Simulation summary

| Crystal | Symmetry | Theory | Remark | Energy of mixing from ScPtSb and ScPtBi in the F-43m structure [meV/atom] |
|---|---|---|---|---|
| Sc4Pt4Bi3Sb | P-43m | BEEF-vdW | - | 1.734 |
| Sc4Pt4BiSb3 | P-43m | r²SCANh | doubtful: it includes the strain energy of another functional's geometry | 1.488 |